Simulation summary

As on Si's site next to Zn on Si's site in diamond cubic Si (Fd-3m) (in its lowest form at each charge) was studied in HSE, where its relaxation volume for q = -1, EF at the VBM equals 4.2 Å^3, its V_rel (q = -1, EF = CBM) equals 7.0 Å^3, its dΔE_f/dε for (001) in-plane biaxial strain (positive in tension), q = -1, εF = 0 at the VBM equals -32 meV/%, its strain sensitivity of the defect formation energy under [110] uniaxial tensile stress, signed minimum over orientations (q = -1, Fermi level at VBM) equals -17 meV/% and its formation energy change per unit tensile strain under [110] uniaxial stress, highest value over orientations, q = -1, EF at the valence band maximum equals -14 meV/%.

Within DD-r2SCAN, S_C in 4H-carborundum (P63mc) (most stable geometry for each charge state) (remark: not checked against measurements) is found to have a relaxation volume for q = +1, EF at the VBM of 10.2 Å^3, a V_rel (q = +1, EF = CBM) of 10.6 Å^3, a dΔE_f/dε for (001) in-plane biaxial strain (positive in tension), q = +1, εF = 0 at the VBM of -314 meV/%, a strain sensitivity of the defect formation energy under [100] uniaxial tensile stress, signed minimum over orientations (q = +1, Fermi level at VBM) of -130 meV/% and a formation energy change per unit tensile strain under [100] uniaxial stress, highest value over orientations, q = +1, EF at the valence band maximum of -116 meV/%.